mTASK gives a neutral C(i) center in Pd4Cu3Ga [I4/mmm] (32-atom cell) a DOS within ~0.4 eV of E_F of 0.320 states/eV per atom.
r²SCAN gives ordered Ta0.25Nb0.75Ni3 [Immm] a DOS within ~0.4 eV of E_F of 0.466 states/eV per atom and an excess enthalpy over a mechanical mixture of I4/mmm TaNi3 and I4/mmm NbNi3 of 0.091 meV per atom.
r²SCAN gives a neutral Al(Mn) center in ScMn4Al8 [I4/mmm] (26-atom cell) a DOS within ~0.4 eV of E_F of 0.505 states/eV per atom.
GGA-PBEsol gives a neutral v(C) center in VZrCN [R-3m] (32-atom cell) (remark: doubtful: the average over energy may be far from the value at the Fermi level itself, and can even change the other way) a DOS within ~0.4 eV of E_F of 0.467 states/eV per atom.